At the HISS level, the (11-20) surface plane of Ca2LaN2 [R-3m, No. 166] (d_slab = 5.5 Å) shows a density of states within about 0.2 eV of the Fermi energy of 0.286 states/eV per atom. According to GGA-PBEsol, the (100) surface plane of SrPdSb [I4_1md, No. 109] (d_slab = 11.2 Å) has a density of states within about 0.2 eV of the Fermi energy of 0.510 states/eV per atom. According to r²SCAN, the (001) surface plane of MgHfSb [P4/nmm, No. 129] (d_slab = 14.7 Å) has a density of states within about 0.2 eV of the Fermi energy of 0.325 states/eV per atom. At the r2SCAN-L level, NbNiGe [I4/mmm] shows a density of states within about 0.2 eV of the Fermi energy of 0.721 states/eV per atom. At the GGA-PBEsol level, a (10-10) film of IrPt2 (about 12 Å thick ({211} on the underlying cubic axes), with Ag for the outermost Pt) shows a density of states within about 0.2 eV of the Fermi energy of 1.222 states/eV per atom. At the GGA-PBEsol level, the (10-10) surface plane of Hf2GaN [P6_3/mmc, No. 194] (d_slab = 13.8 Å) shows a density of states within about 0.2 eV of the Fermi energy of 0.503 states/eV per atom. According to r²SCAN, the (11-20) surface plane of Ti2CSb [R-3m, No. 166] (d_slab = 9.6 Å) has a density of states within about 0.2 eV of the Fermi energy of 0.631 states/eV per atom. At the r2SCAN+SOC level, the (010) surface plane of HfRhSi [Pnma, No. 62] (d_slab = 7.8 Å) shows a density of states within about 0.2 eV of the Fermi energy of 0.770 states/eV per atom. According to rVV10, Nb2Se3 [P3m1, No. 156] has a density of states within about 0.2 eV of the Fermi energy of 0.510 states/eV per atom. At the optPBE-vdW level, the (010) surface of Nb3Ru [Immm] (9.0 Å film) shows a density of states within about 0.2 eV of the Fermi energy of 0.897 states/eV per atom. According to HSE, the (100) surface plane of B19 MoRh [Pmma, No. 51] (d_slab = 11.0 Å) has a density of states within about 0.2 eV of the Fermi energy of 0.666 states/eV per atom. At the LDA level, the (001) surface of VB [Pnma] (8.5 Å film) shows a density of states within about 0.2 eV of the Fermi energy of 0.667 states/eV per atom. According to LDA, Ir8Ni [I4/mmm] has a density of states within about 0.2 eV of the Fermi energy of 1.113 states/eV per atom. According to GGA-PBEsol, a (10-10) film of Hf2Ni4ZnIn (slab thickness of about 7 Å) has a density of states within about 0.2 eV of the Fermi energy of 0.594 states/eV per atom. According to r2SCAN+D3(BJ), a sheet of Hf2VS3Se3 [Cm] (2 layers) has a density of states within about 0.2 eV of the Fermi energy of 0.321 states/eV per atom, a spin polarization near the Fermi level of 82.92 % and a maximum atom-resolved spin moment of 1.273 Bohr magnetons. According to r²SCAN, a (110) film of SrMgLaIn (thickness of about 14 Å, with substitution of the outermost In by Pb) has a density of states within about 0.2 eV of the Fermi energy of 0.731 states/eV per atom. At the r²SCAN level, the (110) surface plane of AgAl8 [I4/mmm, No. 139] (d_slab = 12.1 Å) (remark: doubtful) shows a density of states within about 0.2 eV of the Fermi energy of 0.350 states/eV per atom. At the HSE level, the (100) surface plane of Ba2Au [I4/mcm, No. 140] (d_slab = 3.9 Å) shows a density of states within about 0.2 eV of the Fermi energy of 0.701 states/eV per atom. According to GGA-PBEsol, the (001) surface plane of LaRuIn4 [Pmma, No. 51] (d_slab = 7.4 Å) has a density of states within about 0.2 eV of the Fermi energy of 0.773 states/eV per atom. At the HSE level, the (001) surface of HfZrCuSi4 [Cmcm] (3.7 Å film) shows a density of states within about 0.2 eV of the Fermi energy of 0.318 states/eV per atom. At the HSE level, the (001) surface plane of Pt6Cu5Sb [Immm, No. 71] (d_slab = 5.9 Å) shows a density of states within about 0.2 eV of the Fermi energy of 0.331 states/eV per atom. At the HSE level, the (110) surface plane of Ca2PtPd [Fm-3m, No. 225] (d_slab = 7.3 Å) (remark: doubtful) shows a density of states within about 0.2 eV of the Fermi energy of 0.255 states/eV per atom. At the HSE06+D3(BJ) level, a sheet of 4Hb-tantalum disulphide (2 monolayers) shows a density of states within about 0.2 eV of the Fermi energy of 0.486 states/eV per atom. At the r²SCAN level, a (110) film of Zr2MnRh (about 11 Å thick, with Fe for the outermost Mn) shows a density of states within about 0.2 eV of the Fermi energy of 0.678 states/eV per atom.